1. pristine (001) facet of C54-type TiSi2, surface Ti atom (bonded to 8 Si, and to O of the adsorbate; level with the adsorbate-free surface's top heavy atom; one of 2 alike) beside intact adsorbed SO2, adsorbed at an areal density of 0.64/nm²: r2SCAN+rVV10 (remark: the thin slab distorts; the surface is metastable, as it has a lower form; at best metastable, as a reacted form is lower) smallest bonded Ti–Si distance 2.55 Å, maximum Ti–Si bond length 2.91 Å, length of the Ti-O bond to the adsorbed species 2.33 Å